DFT results

Formula & System & Method & Remark & Result \\
\hline
HfO₂:Mg (Pca2₁, 3.12% cation-site substitution, 1.56% of O sites vacant for charge balance) & (111) layer, -3% biaxial strain, one quasi-random Hf₃₁MgO₆₃ structure, lowest polarization-inversion path found with no constraint on the path, 32 formula units & HSE06 on r2SCAN+rVV10 geometries & - & calculated band gap (at the transition state) 5.45 eV \\
wurtzite Al₀.₆₇Sc₀.₃₃N doped with 8.33% La on the cation sites & (0001)-oriented film at -3% biaxial strain, single Al₂₈Sc₁₆La₄N₄₈ special quasirandom structure & r2SCAN+rVV10 & the same calculation in HSE06 missed its lab check & calculated band gap (counting any defect levels) 2.98 eV \\
polar orthorhombic (Pca2_1) Hf₀.₅Zr₀.₅O₂, Gd on 6.25% of cation sites, Ge on 3.12% of cation sites, compensating O vacancies on 1.56% of O sites & fully relaxed, one Zr₁₅Hf₁₄Gd₂GeO₆₃ SQS, uniform switching through the tetragonal P4_2/nmc structure & HSE06 on r2SCAN+rVV10 geometries & 4f levels left out & calculated band gap (at the transition state) 5.24 eV \\
B1-phase GaN with Gd occupying 4.17% of cation sites & fully relaxed, single Ga₄₆Gd₂N₄₈ SQS & HSE06 on r2SCAN+rVV10 geometries & this method missed its lab check; 4f levels left out & calculated band gap (counting any defect levels) 1.73 eV \\
wurtzite AlN with Sr on 12.5% of the cation sites and Ge on 12.5% of the cation sites & stress-free, one quasi-random Al36Sr6Ge6N48 cell & hybrid DFT (HSE06) & this method missed its lab check & calculated band gap (counting any defect levels) 2.60 eV \\
HfO₂:Yb (Pca2₁, 6.25% cation-site substitution, 1.56% of O sites vacant for charge balance) & fully relaxed, single Hf₃₀Yb₂O₆₃ SQS & DFT-LDA & not checked against measurements; 4f levels left out & calculated band gap (counting any defect levels) 3.38 eV \\
wurtzite Al₀.₇₅Sc₀.₂₅N doped with 4.17% Gd on the cation sites & 0 GPa, one Al₃₄Sc₁₂Gd₂N₄₈ quasirandom supercell, spatially uniform +P to −P switching through P6_3/mmc & HSE06 on r2SCAN+rVV10 geometries & 4f levels left out & calculated band gap (at the transition state) 2.93 eV \\
tetragonal polymorph of HfO₂ (P42/nmc) with cerium replacing 6.25% of the host cations & film constrained in plane to the (111) net of the polar phase, biaxially strained by +1%, own lowest-energy orientation, alloy modeled by one Hf₃₀Ce₂O₆₄ SQS & r2SCAN+rVV10 & not checked against measurements; the tetragonal cell is distorted, and is tetragonal only on average & calculated band gap (counting any defect levels) 2.50 eV \\
rutile polymorph of TiO₂ & (111) film strained 50% of the way to the lattice of SnO2, space group Cc & r2SCAN+rVV10 & not checked against measurements & calculated band gap 2.33 eV \\
wz-Al₀.₆₇Sc₀.₃₃N with Ti and compensating vacancies on 6.25% and 2.08% of the cation lattice sites, respectively & stress-free, one Al₂₈Sc₁₆Ti₃N₄₈ SQS, most favourable unconstrained ferroelectric reversal path identified in a cell of 48 f.u. & HSE06 on r2SCAN+rVV10 geometries & - & calculated band gap (at the transition state) 2.38 eV \\
tetragonal polymorph of ZrO₂ (P42/nmc) with titanium replacing 37.5% of the host cations & fully relaxed, single Zr₂₀Ti₁₂O₆₄ SQS & DFT (r2SCAN) & not checked against measurements; the tetragonal cell is distorted, and is tetragonal only on average & calculated band gap (counting any defect levels) 3.34 eV \\
polar orthorhombic (Pca21) ZrO2 with Ba on 3.12% of the cation sites and compensating vacancies on 1.56% of the O sites & (001) film at 0% biaxial strain, one quasi-random Zr31BaO63 cell, uniform polarization reversal with oxygen crossing the cation planes, through Pbcm & HSE06 on r2SCAN+rVV10 geometries & - & calculated band gap (at the transition state) 4.90 eV \\
tetragonal P42/nmc HfO₂ with Lu substituting 6.25% of the cation sites and charge-compensating vacancies on 1.56% of the O sites & fully relaxed, single Hf₃₀Lu₂O₆₃ SQS & HSE06 on r2SCAN+rVV10 geometries & not checked against measurements & calculated band gap (counting any defect levels) 5.99 eV \\
polar Pca2₁ Hf₀.₅Zr₀.₅O₂ with cation-site fractions of 12.5% In and 12.5% Nb & fully relaxed, one Hf₁₂Zr₁₂In₄Nb₄O₆₄ SQS, uniform switching through the tetragonal P4_2/nmc structure & HSE06 on r2SCAN+rVV10 geometries & - & calculated band gap (at the transition state) 4.67 eV \\
HfO₂:Ti (6.25 cat%) in the monoclinic P21/c phase & film constrained in plane to the (111) net of the polar phase, biaxially strained by 0%, own lowest-energy orientation, alloy modeled by one Hf₃₀Ti₂O₆₄ SQS & r2SCAN+rVV10 & not checked against measurements; the monoclinic phase is strongly distorted & calculated band gap (counting any defect levels) 3.67 eV \\
Zn and V co-doped wurtzite AlN (33.3% and 16.7% of cation sites, respectively) & fully relaxed, single Al₂₄Zn₁₆V₈N₄₈ SQS & hybrid DFT (HSE06) & this method missed its lab check & calculated band gap (counting any defect levels) 1.23 eV \\
t-HfO₂ (space group P42/nmc) co-doped with 6.25% La and 6.25% Sc on cation sites plus 3.12% compensating V_O per O site & fully relaxed, single Hf₂₈La₂Sc₂O₆₂ SQS & hybrid DFT (HSE06) & not checked against measurements; the tetragonal cell is distorted, and is tetragonal only on average & calculated band gap (counting any defect levels) 5.91 eV \\
Te-doped rutile TiO₂ (1 Te replacing Ti in 16 formula units) & stress-free, space group Fmm2 & DD-PBE0 on r2SCAN+rVV10 geometries & not checked against measurements; its symmetry isn't settled & calculated band gap 1.99 eV \\
Hf₀.₅Zr₀.₅O₂:Si (6.25 cat%) in the monoclinic P21/c phase & film constrained in plane to the (001) net of the polar phase, biaxially strained by +1%, own lowest-energy orientation, alloy modeled by one Hf₁₅Zr₁₅Si₂O₆₄ SQS & HSE06 on r2SCAN+rVV10 geometries & not checked against measurements & calculated band gap (counting any defect levels) 5.65 eV \\
B3-type GaN with cation-site occupancies of 8.33% Ca and 8.33% Ti & fully relaxed, single Ga₄₀Ca₄Ti₄N₄₈ SQS & HSE06 on r2SCAN+rVV10 geometries & this method missed its lab check & calculated band gap (counting any defect levels) 2.79 eV \\
rutile-type TiO₂–SnO₂ superlattice with (001) interfaces & 3 and 3 cation planes in turn, stress-free, space group Amm2 & HSE06 on r2SCAN+rVV10 geometries & not checked against measurements & calculated band gap 3.64 eV \\
HfO₂:Ba (Pca2₁, 3.12% cation-site substitution, 1.56% of O sites vacant for charge balance) & film constrained in plane to the (001) net of the polar phase, biaxially strained by +3%, own lowest-energy orientation, alloy modeled by one Hf₃₁BaO₆₃ SQS & DFT-LDA & not checked against measurements & calculated band gap (counting any defect levels) 3.91 eV \\
polar orthorhombic (Pca21) HfO2 with Sc on 3.12% of the cation sites and Nb on 3.12% of the cation sites & stress-free, one quasi-random Hf30ScNbO64 cell, lowest unconstrained path found for polarization reversal in 32 formula units & HSE06 on r2SCAN+rVV10 geometries & - & calculated band gap (at the transition state) 4.75 eV \\
In-doped SrTiO₃ perovskite with 1 In on Ti sites and 1 interstitial hydrogen per 4 f.u. & stress-free P1 structure, lowest-energy arrangement identified & DD-PBE0 on r2SCAN+rVV10 geometries & not checked against measurements & calculated band gap 3.79 eV \\